Task: estimate the harmonic transition-state theory on RPBE//rev-vdW-DF2 result for the reaction SiCl(CH3)3* → Si(CH3)3* + Cl* on Ru(0001) (remark: the reactant is unbound in this method, so this means little).
Answer: log10 of the forward rate constant in s⁻¹ (200 °C) 2.9, log10 of the forward rate constant in s⁻¹ (300 °C) 4.5 and log10 of the forward rate constant in s⁻¹ (400 °C) 5.6